Computed values

compound, symmetry, theory, remark, result, lab value
RbLiCeO3, Cmcm, HSE, -, "theoretical smallest direct band-gap energy Eg,dir 4.27 eV; theoretical Eg^SOC 4.08 eV", -
luzonite-type In0.25Ga0.75As, -, HSE, -, "theoretical smallest direct band-gap energy Eg,dir 1.00 eV", "In0.25Ga0.75As (alloy, F-43m): band gap = 1.18 eV (film, strained on GaAs, optical measurement)"
TaO(AsO4), Pnma, HSE, -, "theoretical smallest direct band-gap energy Eg,dir 5.64 eV", -
Ba3MoO6, P21/c, r²SCANh, -, "theoretical smallest direct band-gap energy Eg,dir 3.49 eV; theoretical Eg^SOC 3.36 eV; mass per unit volume 5.98 g/cc; decomposition energy (negative if stable) 24 meV/atom", -
Y2Cu3O6, C2/m, r²SCAN+U, -, "theoretical smallest direct band-gap energy Eg,dir 1.16 eV", -
rutile PdF2, -, HSE, -, "theoretical smallest direct band-gap energy Eg,dir 3.20 eV; theoretical Eg^SOC 3.16 eV; mass per unit volume 5.62 g/cc; decomposition energy (negative if stable) -168 meV/atom", "density = 5.76 g/cm³ (tetragonal, 298 K)"
CaLa5Si12ON21, P1, HSE, -, "theoretical smallest direct band-gap energy Eg,dir 4.43 eV; mass per unit volume 4.61 g/cc; decomposition energy (negative if stable) 21 meV/atom", -
MgGeP2, I-42d, HSE, -, "theoretical smallest direct band-gap energy Eg,dir 2.11 eV", "MgGeP2 (sphalerite, F-43m): band gap = 2.0 eV"
MgCd2Se2S, Cmc2_1, HSE, -, "theoretical smallest direct band-gap energy Eg,dir 2.46 eV", -
Dy2CuGa2O7, Pnnm, HSE, 4f levels left out, "theoretical smallest direct band-gap energy Eg,dir 3.30 eV", -
Be2AlSbTe2, Pmmm, HSE, -, "theoretical smallest direct band-gap energy Eg,dir 0.90 eV; theoretical Eg^SOC 0.76 eV", -
Ni(NO3)2, Pa-3, r²SCAN+U, -, "theoretical smallest direct band-gap energy Eg,dir 3.87 eV", -
BaTiO2(O2), Pna2_1, HSE, -, "theoretical smallest direct band-gap energy Eg,dir 5.17 eV; theoretical Eg^SOC 5.13 eV", -
K4O(SO4), Cmc2_1, HSE, -, "theoretical smallest direct band-gap energy Eg,dir 2.99 eV", -
WAs2Te2, P3m1, HSE, -, "theoretical smallest direct band-gap energy Eg,dir 1.38 eV; theoretical Eg^SOC 0.90 eV", -
Ga2Ge2S5, Pna2_1, HSE, -, "theoretical smallest direct band-gap energy Eg,dir 2.89 eV; theoretical Eg^SOC 2.74 eV", -